With r2SCAN+rVV10, we obtain for K2SiP2 (Ibam) a shortest Si–P distance of 2.27 Å and a shortest K–P distance of 3.31 Å.

Calculations on MnRu4Ta3 (Pmmm, orthorhombic) with PBEsol yield a plasma frequency per spin channel of 2.5 eV, a Fermi-level DOS for each spin direction of 0.28 per eV per atom, an EPC constant λ (each spin) of 0.65 and a λtr (each spin) of 0.71.